First-principles data

Compound; Symmetry; System; Theory; Closest Cl-Pt contact [Å]; Closest Cl-Al contact [Å]; off-centre distance of chlorine from the closest ideal aluminum site (vacated) [Å]
cubic platinum dialuminide (PtAl2); Fm-3m; chlorine interstitial, ground-state configuration, 3 Pt and 4 Al around Cl, matrix Al forced out of lattice positions; DFT (r2SCAN); 2.44; 2.50; 0.77